Computed values

PdGaAl(01-12) surface (R-3m) by r2SCAN meta-GGA → surface energy 1.1 J/m^2